First-principles data

ZnBeGe2N4 (space group I-42m)
functional: r2SCAN
E_f: -0.52 eV atom⁻¹

rhombohedral LaCrO3
functional: r2SCAN linear response, mean field
mean-field Néel temperature T_N from linear-response theory: 323 K

Li2SiS3 (space group #9)
functional: PBEsol
magnetic moment: 0.00 μ_B/atom

Mn7TaO12 (space group #204)
functional: r2SCAN
remark: the magnetic order is undecided
magnetic moment: 0.00 μ_B/atom